Calculated properties

GFN1-xTB (tight binding) run on InGaAlP3 in Cm, monoclinic, -1.5% uniaxial strain along [010] finished: volume = 22.9 Å³ per atom
PBE run on Co4Hf4Si7 in I4/mmm, tetragonal, -2% biaxial strain in the (001) plane finished: volume = 13.5 Å³ per atom
PBE+D3(BJ) run on Mg2BrCl3 in Pm, monoclinic finished: volume = 23.2 Å³ per atom
PBEsol run on CoNi3Si8 in Cmmm, orthorhombic, +1.5% uniaxial strain along [010] finished: volume = 12.8 Å³ per atom